Computed values

sarcopside Fe3(PO4)2 (space group P21/c) was studied in r2SCAN+U, where its B_0 equals 98 GPa.
V7Se12 (space group C2/m) was studied in r2SCAN+rVV10, where its B_0 equals 48 GPa.
Within r2SCAN+rVV10, EuCsS2 (space group R-3m) is found to have a B_0 of 40 GPa.
Within r²SCAN, CuMnLa2As2O2 (space group P-4m2) is found to have a B_0 of 79 GPa.
Au2AgCuSc4 (space group R-3m) was studied in r²SCAN, where its B_0 equals 105 GPa.
DyLiGe (space group P-62m) was studied in r²SCAN, where its B_0 equals 65 GPa.
Within r²SCAN, TaRuB (space group Pbam) is found to have a B_0 of 306 GPa.
InZr5 (space group Cmmm) was studied in r²SCAN, where its B_0 equals 96 GPa.
Within r2SCAN+rVV10, C8H10O5 (space group P2_1) is found to have a B_0 of 16 GPa.
ordered Ga0.5Al0.5Sb0.5As0.5 (space group R3m) was studied in r2SCAN+rVV10, where its B_0 equals 63 GPa.
Within r2SCAN+U+rVV10, WK2Br2Cl4 (space group I4/m) is found to have a B_0 of 18 GPa.
Within r²SCAN, BaMg2Zn2 (space group C2/m) is found to have a B_0 of 28 GPa.